At the r2SCAN level, Ca5MgTe4S2 (C2/m) shows a volume of 28.6 Å³/atom.
According to HISS, a (010) slab of triclinic Sn₂VBaF₈ (P-1) (film 5.5 angstroms in thickness) has a calculated band gap of 3.21 eV.
According to r2SCAN+D3(BJ)-ATM, Ti5NbC2N4 (P3m1) has a density of states within about 0.4 eV of the Fermi level of 0.329 states/eV per atom.
At the PBEsol level, tetragonal HfNi₂Ge₂ (I4/mmm) shows an energy of formation of -0.54 eV/atom.
At the HSE06 level, Cd2TaN3 (C2/m) shows a calculated band gap of 2.19 eV.
At the HISS level, a Hg substitutional on Ga in orthorhombic GaIr₂Y₅ (Fmmm) (sublattice concentration 1/4) shows a density of states within about 0.4 eV of the Fermi level of 0.712 states/eV per atom.
At the rVV10 level, a freestanding sheet of rhombohedral ZrIn₂I₆ (R-3) (1 monolayer) shows an energy of formation of -0.99 eV/atom.
At the PBEsol level, orthorhombic WYB₄ (Pbam) shows an energy of formation of -0.64 eV/atom.